DFT results

The reaction O-H* + Ru(acac)2(CO)2 → O-Ru(acac)(CO)2* + Hacac (Ru(acac)2(CO)2 = bis(acetylacetonato)dicarbonylruthenium) on SiOCH, modeled as methylated amorphous SiO2 with 2.8 Si-CH3 and 1.4 OH per nm² (1.45 nm² supercell, gas pressure 10 Pa) was studied in transition-state theory on rev-vdW-DF2//r2SCAN+rVV10 (remark: this method missed its lab check on sticking probabilities; one patch of a glass that a learned potential made; the product can fall back, so it assumes a further step that takes 1 s; the slab may have a lower form), where its log10(r_net / s⁻¹) per site at 150 °C, competing reactions neglected equals -10.5, its log10(r_net / s⁻¹) per site at 250 °C, competing reactions neglected equals -8.2, its log10(r_net / s⁻¹) per site at 350 °C, competing reactions neglected equals -6.8 and its log10(r_net / s⁻¹) per site at 450 °C, competing reactions neglected equals -5.9.
Within ωB97X-D3(BJ), gaseous Ir(cod)⁻ (triplet, anion of: (1,5-cyclooctadiene)iridium) is found to have a Hirshfeld charge on Ir of -0.35 e, a Hirshfeld charge on the 1,5-cyclooctadiene ligand of -0.65 e, a Hirshfeld spin density on Ir of 1.63 and a Hirshfeld spin population on the 1,5-cyclooctadiene ligand of 0.37.
the gas-phase dissociative electron attachment e⁻ + Fe(CO)3(CNMe) → Fe(CO)3 + CNMe⁻ (as loosely held pieces) (CNMe: methyl isocyanide) was studied in PBE0-D3(BJ)//ωB97X-D3(BJ) (remark: not checked against measurements; a ground state's spin is unsure), where its thermodynamic threshold energy at 0 K equals 1.96 eV.
Within r2SCAN, substitutional iron (Fe(Mo)) in Mo (Im-3m) is found to have a point-defect relaxation volume from a 216-site supercell calculation of -2.9 Å3, a separation between the defect atom and its nearest Mo neighbour of 2.73 angstrom, a Bader charge of the Fe defect atom of 0.02 e and a Fe defect site moment along the supercell's total magnetic moment of 2.90 μ_B.
Within HSE06 + Boltzmann transport with a constant relaxation time, BiK2Sn (Pbcm) (after r2SCAN structural relaxation, unit cell with c < a < b) (remark: the same calculation in r2SCAN missed its lab check on Hall coefficients for a constant mean free path; without dispersion, so weakly bound layers or chains may lie too far apart; this method found a gap on its coarse mesh, which may be false; a component's sign depends on the scattering that is assumed; so anisotropic that a polycrystal's value can lie far from the mean; numerically unsure, as it hardly conducts in one direction) is found to have an ordinary Hall coefficient R0 at 295 K in a weak field parallel to a (negative for electron-like carriers) of -18.2 ×10⁻¹⁰ m³/C, a weak-field ordinary Hall coefficient at 295 K with the magnetic field along the b axis of 22.8 ×10⁻¹⁰ m³/C, an ordinary Hall coefficient R0 in the low-field limit (T = 295 K, H ∥ c, negative for electrons) of -300 ×10⁻¹⁰ m³/C and a direction-averaged initial slope dρ_H/dB of the ordinary Hall resistivity at 295 K (negative if electron-like) of -98.4 ×10⁻¹⁰ m³/C.
Within r2SCAN + T-matrix and Boltzmann transport, hydrogen on the arsenic site (H(As)) in B3 AlAs (uncharged defect, hydrogen relaxed away from the ideal site, effectively an interstitial with an adjacent vacancy) (remark: this method missed its lab check) is found to have a defect concentration giving ΔκL/κL,0 = −10% at 300 K of 1.9e+18 cm^-3 and a defect concentration giving ΔκL/κL,0 = −50% at 300 K of 2.5e+19 cm^-3.
Within PBEsol ΔSCF on r2SCAN+rVV10 geometries, a surface Al atom (bonded to H and 3 O; 0.6 Å above the adsorbate-free surface's top heavy atom) beside reacted AlHMe2 (split into CH3Al (on O), H (on Al) and CH3 (on Al)) on clean α-Al2O3(0001) (at a coverage of 0.73/nm²) (remark: its lab check passed, but had no case like this; its calibration, in a metal, may not carry over; other products may be lower) is found to have a BE(Al 2p3/2) relative to E_vac of the surface prior to adsorption (single-line experimental calibration) of 77.76 eV.
Within RPBE ΔSCF on r2SCAN+rVV10 geometries, a surface Ni atom (bonded to 5 Si, and to In of the adsorbate; 0.1 Å below the adsorbate-free surface's top heavy atom) beside intact adsorbed InMe3 on pristine (010) facet of Pnma NiSi (smallest lattice constant b) (at a coverage of 0.89/nm²) (remark: its lab check passed, but had no case like this; the thin slab distorts; the surface is metastable, as it has a lower form; partly dissociated, with a bond stretched by over 18%; at best metastable, as a reacted form is lower) is found to have a binding energy offset of the nickel 2p3/2 photoemission peak from the substrate's own peak of -0.55 eV.
Silicon on the nitrogen site (Si(N)) in wurtzite GaN (charge 0, Cs but nearly C3v symmetry, local vibrational mode: the 2nd highest of 3, in a phonon gap) was studied in HSE06 at r2SCAN's lattice (remark: its lab check passed, but had no case like this), where its harmonic frequency equals 459 cm⁻¹.
Within harmonic transition-state theory on RPBE//rev-vdW-DF2, the reaction Ni(Me-amd)* → Ni* + Me-amd* on Si-terminated NiSi2(111) (Me-amd: N,N'-dimethylacetamidinate) (remark: a much lower path may exist) is found to have a log10(kf/s⁻¹) at 200 °C of -0.5, a log10(kf/s⁻¹) at 300 °C of 1.8, a log10(kf/s⁻¹) at 400 °C of 3.4 and a log10 of the reverse rate constant in s⁻¹ at 300 °C, per site at unit coverages of 6.5.
Within transition-state theory on rev-vdW-DF2//r2SCAN+rVV10, the reaction HfCl4 → HfCl3* + Cl* at a full inhibitor layer of iodoethane (bound by EtI → C2H4* + I* + ½ H2; 2.5 per nm²), less one molecule per cell, on clean Ru(0001) surface (1.57 nm² supercell, gas pressure 10 Pa) (remark: not checked against measurements; from a constrained structure, not a true saddle; with estimated vibrations) is found to have an Arrhenius Ea of the reaction from the adsorbed state at 250 °C of 0.47 eV, a log10[k(250 °C)/s⁻¹] for the adsorbed precursor state reacting of 8.6, a log10 of the rate constant of the reverse reaction in s⁻¹ at 250 °C of 9.1 and a log10(r_fwd / s⁻¹) per site at 250 °C, reverse reaction neglected of 4.1.
a near-interface Si DB (three Si back bonds) with extra H in SiO2/Si(001) (0.8 Å on the silicon side of interface no. 2) was studied in HSE06 (remark: one site in one model; a lower structure may be missing; this method missed its lab check), where its BE w.r.t. interstitial H at 7.1 Å into Si (BE > 0 if bound, EF = E_VBM of Si) equals 2.01 eV, its binding energy Eb vs. H_i located 7.1 Å into the Si (EF at mid-gap of Si, positive = bound) equals 2.57 eV and its energy cost of moving the bound H to an interstitial site 7.1 Å into the Si when the Fermi level lies at the Si conduction band minimum (CBM) equals 2.17 eV.
Within PBEsol, the Σ33 (225)[1-10] symmetric tilt grain boundary in fcc Rh (remark: not checked against measurements; a lower structure may exist; the work of separation may be too high; may not be converged) is found to have a W_sep of 4.65 J m-2.
tetragonal P42/nmc HfO2 co-doped with La on 3.12% of cation sites and F on 1.56% of anion sites (σ = 0, single SQS configuration, Hf31LaO63F) was studied in r2SCAN+rVV10 (remark: the tetragonal cell is distorted, and is tetragonal only on average), where its effective coordination number around La equals 7.7, its average bond length lav of La equals 2.408 angstrom, its effective coordination number around Hf equals 6.5, its average bond length lav of Hf equals 2.133 angstrom, its effective coordination number around O equals 3.3 and its average bond length lav of O equals 2.138 angstrom.
H interstitial in amorphous In-Zn-O (In:Zn = 2:1) (168-atom supercell, sample 7) was studied in r2SCAN + transition-state theory (remark: a learned potential made the glass; not checked against measurements), where its hydrogen/deuterium diffusion coefficient ratio, DH/DD, at 100 °C equals 2.1, its hydrogen/deuterium diffusion coefficient ratio, DH/DD, at 200 °C equals 1.7, its hydrogen/deuterium diffusion coefficient ratio, DH/DD, at 300 °C equals 1.5 and its hydrogen/deuterium diffusion coefficient ratio, DH/DD, at 400 °C equals 1.4.
the Σ43 (761)[-111] symmetric tilt grain boundary in bcc W was studied in RPBE (remark: the same calculation in r2SCAN missed its lab check), where its GB energy equals 1.964 J m-2.
An O atom (neighbours Zn at 1.88 Å (which has 3 O), In at 2.10 Å (5 O), In at 2.17 Å (6 O); 2.61 Å from the defect) at interstitial H (charge -1; as H on metal; nearest metals In at 1.8 Å, In at 2.0 Å, Ga at 3.2 Å, In at 3.3 Å and Zn at 3.5 Å) in amorphous In-Ga-Zn oxide (In:Ga:Zn = 10:1:1) was studied in r2SCAN (remark: such values missed their lab check; a learned potential made the glass; usually not the lowest form at this charge), where its oxygen-17 quadrupolar coupling C_Q equals 5.39 MHz and its quadrupolar asymmetry parameter ηQ equals 0.31.
magnesium- and tin-codoped wurtzite AlN, with 4.17% and 4.17% of cation sites occupied, respectively (zero stress, one Al44Mg2Sn2N48 SQS supercell, best unconstrained minimum-energy path found for switching 48 f.u.) was studied in HSE06 on r2SCAN+rVV10 geometries, where its calculated band gap (at the transition state) equals 4.47 eV.
A rhodium interstitial (Rh(i)) in beta-N4Si3 (lowest-energy configuration for each charge state) was studied in HSE06 (remark: the supercell may bias an open shell's anisotropy; not checked against measurements), where its formation energy shift per percent of tensile biaxial (001) strain, q = +1, at EF = EV equals -78 meV/% and its strain derivative of the defect formation energy under uniaxial tension along [100], charge state +1, Fermi level at the VBM equals -22 meV/%.
Within HSE06, copper on the gallium site (Cu(Ga)) in monoclinic Ga2O3 (charge -1, spin 1/2, on the Ga site with 6 O at a mean 2.00 Å, about C1 symmetry, nucleus: Ga with 4 O at 1.82 to 1.88 Å, 3.32 Å from the atom with the most spin, mean of 2 alike) is found to have an e²qQ/h for ⁶⁹Ga of 16.8 MHz, an electric field gradient asymmetry parameter of 0.11, a ∫(ρ↑ − ρ↓) dV over the atom's Voronoi cell of 0.003 electrons, an atomic s spin population ρs (PAW sphere) of 0.001 electrons, an atomic p spin population ρp (PAW sphere) of 0.001 electrons and an atomic d spin population ρd (PAW sphere) of 0.001 electrons.
dissociative electron attachment to gas-phase RuF3(NH2) yielding RuF2(NH2)⁻ + F was studied in B2GP-PLYP-D3(BJ)//ωB97X-D3(BJ) (remark: not checked against measurements; a ground state's spin is unsure), where its thermodynamic threshold energy at 0 K equals 1.41 eV.
A germanium–zinc defect pair (Ge(Si)–Zn(Si)) in diamond cubic Si (Fd-3m) (charge -1, spin 1/2, about Cs symmetry, nucleus: Si with 4 Si at 2.35 to 2.36 Å, 5.97 Å from the atom with the most spin) was studied in HSE06 (remark: sensitive to the k-mesh; the isotropic part lacks core polarization), where its weakest principal silicon-29 hyperfine coupling equals -6.97 MHz, its ²⁹Si principal hyperfine coupling constant (intermediate in magnitude) equals -7.25 MHz and its silicon-29 hyperfine interaction along the principal axis of strongest coupling equals -17.6 MHz.
Within RPBE//r2SCAN+rVV10, the reaction NH3(g) → N(surface) + 3/2 H2(g) on Cu(111) + 4.6 N/nm² (adsorbed on the bare surface) (cell area 0.66 nm²) (remark: r2SCAN+rVV10 missed its lab check; a rebuilt layer, which a real surface needn't reach) is found to have a mean reaction energy between zero coverage and this coverage of 2.44 eV.
Within rev-vdW-DF2//r2SCAN+rVV10, the reaction MoCl5 → MoCl4* + Cl* at a full inhibitor layer of butyltrihydroxysilane (bound by Si(nBu)(OH)3 → SiC4H11O3* + ½ H2; 5.6 per nm²) on bare TiN(100) surface (supercell area of 1.78 nm²) (remark: not checked against measurements; a surface atom is drawn up, over an unknown barrier; from a constrained structure, not a true saddle; its electronic state is in doubt; the adsorbed precursor is ionized, so this holds only at about one per cell) is found to have an activation energy Ea referenced to the adsorbed state of 5.61 eV.
Within ωB97M-V//ωB97X-D3(BJ), gaseous SnCl4(NH3) (name: amminetetrachlorotin) is found to have a chlorine 3p content of the orbital containing the added electron in the relaxed negative ion of 48 %, a tin 5s content of the orbital containing the added electron in the relaxed negative ion of 31 %, a tin 5p content of the orbital containing the added electron in the relaxed negative ion of 17 % and a root-mean-square (RMS) radius of the orbital occupied by the extra electron in the geometry-optimized anion of 2.3 angstrom.
Within HSE06, an O vacancy near the interface of monoclinic HfO2(001) on amorphous SiO2 (distance to interface 1 = 6.2 Å, in a-SiO2, Si coordination number 2) (remark: one site in one model) is found to have a net spin magnetic moment in charge state +1 of 1 μ_B, a shortest Si–Si internuclear distance across the vacancy with defect charge q = +1 of 2.69 angstrom and a Hirshfeld spin on the main spin-bearing atom, Si, q = +1 of 0.30 μ_B.
gaseous BCl(NH3) (name: amminechloroboron) was studied in PBE0-D3(BJ)//ωB97X-D3(BJ) (remark: not checked against measurements), where its VIE equals 7.05 eV and its adiabatic ionisation energy equals 6.37 eV.
L12 Pt3Zr (r2SCAN lattice parameters and atomic positions) was studied in r2SCAN + SOC, where its ρ₀λ product (constant mean free path approximation) equals 69.5 ×10⁻¹⁶ Ω m².
AlCl3 adsorbed on Al-terminated θ-CuAl2(001) precovered with 21.9 Cu per nm² (1.46 nm² cell) was studied in rev-vdW-DF2 (remark: the surface itself rearranges; the layer rearranges into a lower form than its reference; an adsorbed state may be short-lived; the layer has a lower arrangement that the search missed; the layer is metastable), where its q_Bader(ads) equals -0.13 e, its Δφ on adsorption equals 0.31 eV and its maximum harmonic vibrational wavenumber of the adsorbate equals 418 cm⁻¹.
Within r2SCAN, migration of the molybdenum interstitial in AlNTi2 (P63/mmc) is found to have a μ(Mo) at the transition state of 0.0 μ_B, a relaxation volume at the saddle point of 14.1 Å3, a nearest molybdenum-aluminum distance at the transition state of 2.42 angstrom and a nearest molybdenum-titanium distance at the transition state of 2.51 angstrom.
Ir_2 cluster adsorbed on Pt(111) (most stable cluster geometry obtained, surface reaction not included) was studied in RPBE (remark: the same calculation in r2SCAN+rVV10 missed its lab check), where its cluster binding energy per atom vs. separated adatoms on the surface (positive = bound) equals 0.44 eV, its adatom detachment energy (one atom, final state an isolated adatom) equals 0.88 eV, its excess energy per atom relative to the bulk metal equals 1.78 eV and its binding energy per atom relative to free atoms (positive = bound) equals 4.75 eV.
Within HSE06 on r2SCAN+rVV10 geometries, polar orthorhombic (space group No. 29) ZrO2 co-substituted with La (6.25% of cation sites) and Ge (3.12% of cation sites) plus compensating O-site vacancies (1.56% of O sites) (unstressed, a single quasi-random Zr29La2GeO63 supercell, uniform P reversal in which polar and spacer layers trade places) (remark: includes an atom's hop to another site) is found to have a calculated band gap (at the transition state) of 5.45 eV.